CH3CHI(ads) on F-precovered Mo(110) with an F areal density of 10.7 × 10^14 cm⁻², 1.12 nm² of surface per periodic cell / rev-vdW-DF2 (remark: the layer rearranges into a higher form than its reference, and a lower one may exist; an adsorbed state may be short-lived; the layer has a lower arrangement that the search missed) / shortest C–Mo bond length between adsorbate and surface: 2.23 angstrom / shortest I–Mo bond length between adsorbate and surface: 2.90 angstrom / longest intra-adsorbate C-H bond length: 1.12 angstrom / C–C bond length in the adsorbate: 1.52 angstrom / d(C–I) in the adsorbate: 2.27 angstrom